* FeCu3C6N6 (space group P-31m): MACE-MPA-0 (machine-learned potential) volume 15.0 Å³ per atom